DFT results

We ran GGA-PBEsol on a neutral native Y interstitial (Y$_{\mathrm{i}}$) in hexagonal Y$_{3}$InN$_{2}$ (P6$_{3}$/mmc, No. 194) (pure-element reservoirs, 36-atom supercell) and found that its defect formation energy is 1.15 eV.
When a neutral O vacancy defect (VO) in cubic Ba$_{2}$ZrRuO$_{6}$ (Fm$\bar{3}$m, No. 225) (pure-element reservoirs, 30-atom supercell) is calculated with DFT-LDA (remark: doubtful: it includes the strain energy of another functional's geometry), the defect formation energy is 5.29 eV.
When neutral Pt on the La site (PtLa) (site 2 of 4) in triclinic La$_{8}$Ru$_{3}$Pt$_{2}$ (P$\bar{1}$, No. 2) (pure-element reservoirs, 26-atom supercell) is calculated with rev-vdW-DF2 (remark: doubtful: it includes the strain energy of another functional's geometry), the defect formation energy is 1.48 eV.
We ran GGA-PBEsol on neutral B on the C site (BC) in tetragonal LaCoBC (P4/nmm, No. 129) (pure-element reservoirs, 32-atom supercell) and found that its defect formation energy is -0.70 eV.
When neutral Si on the Al site (SiAl) in a sheet of AlPSiS (pure-element reservoirs, 48-atom supercell) is calculated with r²SCAN+D4, the defect formation energy is 2.92 eV.
We ran optB88-vdW on a neutral Ru-on-Al antisite (site 3 of 6) in WRuCu2Al6 (Amm2) (30-atom cell, from the pure elements) (remark: doubtful: it includes the strain energy of another functional's geometry) and found that its defect formation energy is -0.59 eV.
We ran r²SCAN on neutral In on the Y site (InY) in tetragonal Y$_{2}$Zn$_{2}$In (P4/mbm, No. 127) (pure-element reservoirs, 30-atom supercell) and found that its defect formation energy is 1.19 eV.
We ran GGA-PBEsol on neutral Rh on the Sn site (RhSn) (4-fold site) in tetragonal SrRh$_{2}$Sn$_{2}$ (P4/nmm, No. 129) (pure-element reservoirs, 30-atom supercell) and found that its defect formation energy is 1.48 eV.
When a neutral Zn vacancy defect (VZn) in trigonal Mg$_{2}$ZnSb$_{2}$ (P3m1, No. 156) (pure-element reservoirs, 45-atom supercell) is calculated with MACE-MPA-0 (machine-learned potential), the defect formation energy is 0.53 eV.
When a neutral F vacancy (5-fold site) in Cs2AgF5 (P4/mmm) (32-atom cell, from the pure elements) is calculated with r²SCAN, the defect formation energy is 1.76 eV.
We ran BEEF-vdW on neutral Sn on the Pb site (SnPb) (site 1 of 2) in triclinic Pb$_{3}$CdSn$_{2}$S$_{6}$ (P$\bar{1}$, No. 2) (pure-element reservoirs, 36-atom supercell) (remark: doubtful: it includes the strain energy of another functional's geometry) and found that its defect formation energy is 0.23 eV.
When a neutral Ge vacancy in GeSiO4 (P21/c) (36-atom cell, from the pure elements) is calculated with GGA-PBEsol, the defect formation energy is 11.19 eV.
When the neutral F interstitial (F$_{\mathrm{i}}$) in monoclinic NbSi$_{3}$C$_{4}$ (Pm, No. 6) (pure-element reservoirs, 32-atom supercell) is calculated with HSE (remark: doubtful: it includes the strain energy of another functional's geometry), the defect formation energy is -0.24 eV.
We ran HSE on a neutral Ga-on-Ge antisite in Sr4Ga3Ge (Pmm2) (32-atom cell, from the pure elements) (remark: doubtful: it includes the strain energy of another functional's geometry) and found that its defect formation energy is 0.59 eV.
When a neutral N vacancy defect (VN) (site 6 of 8) in monoclinic In$_{2}$GaAl$_{5}$N$_{8}$ (Cm, No. 8) (pure-element reservoirs, 32-atom supercell) is calculated with r²SCAN, the defect formation energy is 5.41 eV.
We ran HSE on a neutral native Ni interstitial (Ni$_{\mathrm{i}}$) in tetragonal Ni$_{5}$GaSe$_{8}$ (I$\bar{4}$m2, No. 119) (pure-element reservoirs, 28-atom supercell) (remark: doubtful: it includes the strain energy of another functional's geometry) and found that its defect formation energy is 0.43 eV.
We ran PET-OMat-S (machine-learned potential) on a neutral Fe vacancy defect (VFe) in tetragonal FeCoGa$_{2}$ (P4/mmm, No. 123) (pure-element reservoirs, 32-atom supercell) and found that its defect formation energy is 0.18 eV.
We ran mBEEF on a neutral Pd vacancy defect (VPd) in tetragonal Zr$_{2}$Nb$_{2}$Pd (I4/mmm, No. 139) (pure-element reservoirs, 25-atom supercell) (remark: doubtful: it includes the strain energy of another functional's geometry) and found that its defect formation energy is 2.54 eV.
When neutral Se on the Ag site (SeAg) (site 1 of 2) in tetragonal Ag$_{2}$CuAlSe$_{4}$ (I$\bar{4}$, No. 82) (pure-element reservoirs, 32-atom supercell) is calculated with GGA-PBEsol, the defect formation energy is 0.76 eV.
When neutral In on the Ga site (InGa) in orthorhombic ordered In$_{0.75}$Ga$_{0.25}$P (Pmm2, No. 25) (pure-element reservoirs, 32-atom supercell) is calculated with HSE (remark: doubtful: it includes the strain energy of another functional's geometry), the defect formation energy is 0.28 eV.
We ran GGA-PBEsol on neutral Au on the Ca site (AuCa) in tetragonal CaAu$_{2}$GaGe (P4/nmm, No. 129) (pure-element reservoirs, 30-atom supercell) and found that its defect formation energy is 3.44 eV.
When a neutral Ag vacancy (site 2 of 3) in Ba2Ag4SnGe3 (P-4m2) (40-atom cell, from the pure elements) is calculated with HSE (remark: doubtful: it includes the strain energy of another functional's geometry), the defect formation energy is 1.28 eV.
We ran SevenNet-l3i5 (machine-learned potential) on a neutral Pt vacancy (site 1 of 5) in Sc3TaPt12 (P4/mmm) (32-atom cell, from the pure elements) and found that its defect formation energy is 1.75 eV.
When a neutral Ga vacancy in KGa (Pnma) (32-atom cell, Ga-rich) is calculated with HSE (remark: doubtful: it includes the strain energy of another functional's geometry), the defect formation energy is 0.99 eV.
When a neutral Cu vacancy in TiIrCuAl (F-43m) (32-atom cell, from the pure elements) is calculated with r²SCAN, the defect formation energy is 0.32 eV.
When a neutral Mg vacancy defect (VMg) (next to 2 Ag, 5 La, 4 Mg and 1 Pt) in orthorhombic Mg$_{4}$La$_{2}$PtAg (Amm2, No. 38) (pure-element reservoirs, 32-atom supercell) is calculated with HSE (remark: doubtful: it includes the strain energy of another functional's geometry), the defect formation energy is 1.53 eV.
We ran r²SCAN on a neutral Si vacancy defect (VSi) in antifluorite Mg$_{2}$Si (Si-rich limit, 48-atom supercell) and found that its defect formation energy is 2.91 eV.
When a neutral Sb vacancy defect (VSb) (4-fold site) in tetragonal Ca$_{2}$Pd$_{4}$InSb$_{3}$ (P$\bar{4}$m2, No. 115) (pure-element reservoirs, 30-atom supercell) is calculated with GGA-PBEsol (remark: doubtful), the defect formation energy is 2.08 eV.
When a neutral Ni vacancy defect (VNi) in cubic Ni$_{6}$Zn$_{2}$C (Fm$\bar{3}$m, No. 225) (pure-element reservoirs, 36-atom supercell) is calculated with GGA-PBEsol, the defect formation energy is 1.79 eV.
When a neutral Ca vacancy defect (VCa) (12-fold site) in cubic Ca$_{4}$Ir (Pm$\bar{3}$m, No. 221) (Ca-rich limit, 40-atom supercell) is calculated with GGA-PBEsol (remark: doubtful), the defect formation energy is 0.49 eV.
When a neutral native I interstitial (I$_{\mathrm{i}}$) in triclinic Pb$_{2}$AuI$_{7}$ (P$\bar{1}$, No. 2) (pure-element reservoirs, 30-atom supercell) is calculated with GGA-PBEsol, the defect formation energy is 0.53 eV.
We ran GGA-PBEsol on a neutral native Pd interstitial (Pd$_{\mathrm{i}}$) in orthorhombic Y$_{4}$Pd$_{3}$Cu (Pmm2, No. 25) (pure-element reservoirs, 32-atom supercell) and found that its defect formation energy is -0.03 eV.